compound; space group; case; method; remark; result
Sr2NbO4; I4/mmm; -; DFT-r2SCAN; without LO-TO splitting; highest zone-center phonon frequency 626 cm-1
Al2As2InN; P3m1, no. 156; -; DFT-r2SCAN; -; density of states within about 0.2 eV of the Fermi level 0.093 states/eV per atom
CdSe7Zn6; R3m, no. 160; -; Stillinger-Weber (force field); -; "elastic constant C44 24.43 GPa; Poisson's ratio (Hill average) 0.302; longitudinal speed of sound in a polycrystal 4.332 km/s; transverse speed of sound in a polycrystal 2.305 km/s; elastic Debye temperature 268.0 K"
YAgO2; P63/mmc; -; MS-PBEl; -; calculated smallest direct gap 3.120 eV
BiO6Sr2Ta; R-3, no. 148; -; SG4; -; "mean electronic relative permittivity 5.506; long-wavelength refractive index (mean over directions) 2.347; birefringence (extraordinary less ordinary index) -0.039"
CaGe4O9; C2, no. 5; -; DFT (LDA); -; volume 11.6 Å³/atom
ZnTlAlSeTe3; P1; -; PET-OMAD-S (machine-learned potential); -; volume 30.0 Å³/atom
AgHfPd2; I4/mmm, no. 139; cell parameters taken from HfPd2Cu; HISS; -; calculated band gap 0.00 eV
AgCu4Sn; F-43m, no. 216; -; TPSS; doubtful: it includes the strain energy of another functional's geometry; formation energy 0.00 eV/atom
Ge4PbSn; Imm2, no. 44; sheared by +4.5% between the [010] and [100] axes; DFT-r2SCAN; -; "density of states within about 0.2 eV of the Fermi level 0.130 states/eV per atom; energy relative to the unstrained cell 3.936 meV/atom; shear stress 1.009 GPa"
Hf2PdPt3; P4mm; -; PET-OMAD-S (machine-learned potential); -; formation energy -0.99 eV/atom
CGe13; I-4m2, no. 119; -; DFT-PBEsol; -; formation energy 0.19 eV/atom